Calculated properties

Task: estimate the DFT-r2SCAN result for an electron trapped by its own lattice distortion in orthorhombic aluminium molybdate.
Answer: self-trapping energy 0.88 eV, level depth from the CBM (E_CBM − E) 2.09 eV, structural distortion energy ΔE_dist 1.21 eV and migration barrier 0.29 eV

Task: estimate the DFT-r2SCAN result for hole self-trapping in F5H4K in I41/a, No. 88.
Answer: self-trapping energy 2.93 eV, level position above the VBM 6.77 eV and structural distortion energy ΔE_dist 3.84 eV

Task: estimate the r2SCAN+rVV10 result for an electron trapped by its own lattice distortion in C22H12N4 in P-1, No. 2 (remark: the carrier may be free).
Answer: self-trapping energy 0.07 eV

Q: What does DFT-r2SCAN give for an electron trapped by its own lattice distortion in La2O9SiTi2 in C2/m, No. 12?
A: The self-trapping energy is 0.62 eV, the level depth from the CBM (E_CBM − E) is 1.47 eV and the structural distortion energy ΔE_dist is 0.85 eV.